Calculated properties

Within rev-vdW-DF2, the reaction RuCp2* + H* → Ru(Cp)* + CpH* on Ru(10-15) (remark: this method puts whole depositions too far uphill) is found to have a reaction energy at infinite separation of the adsorbed species of -1.29 eV. Within r²SCAN, a Zn atom (bonded to 5 O; 2.72 Å from the defect) at interstitial H (charge -1; as a hydroxyl; nearest metals Zn at 2.5 Å, In at 2.5 Å, In at 2.7 Å, Zn at 2.7 Å and Zn at 2.8 Å) in amorphous InGaZnO4 (cooled at 270 K/ps) (remark: such values missed their lab check; a learned potential made the glass; the structure isn't a minimum in HSE06; it may ionize in a larger cell; metals trap two of the electrons, and in HSE06 such forms are almost never as stable as charge +1; includes a lasting rearrangement of the glass) is found to have a ⁶⁷Zn NMR quadrupolar coupling parameter C_Q of -10.8 MHz and an electric field gradient asymmetry parameter of 0.71.